DFT results

With r2SCAN-D4//ωB97X-D3(BJ), we obtain for the gas-phase dissociative electron attachment e⁻ + VCp(OH) → V(OH) + Cp⁻ (remark: not checked against measurements) a reaction threshold energy from thermochemistry at 0 K of 2.76 eV. With LAK on r2SCAN geometries, we obtain for BAs (F-43m) with 3.12% of the B atoms replaced by Mg (1.1×10²¹ cm⁻³) (neutral dopants arranged periodically, fixed undoped r2SCAN cell, without spin-orbit interaction) (remark: not checked against measurements) a valence-band shift ΔEv relative to the undoped crystal, aligned at the host cores of 0.271 eV, an unfolded spectral weight of the valence band maximum of 79 %, a Mg character of the VBM of 2.0 %, a dopant-induced CB edge shift (host-core reference) of 0.069 eV, a conduction-band-edge spectral weight after doping of 95 % and a CBM weight on Mg of 0.6 %.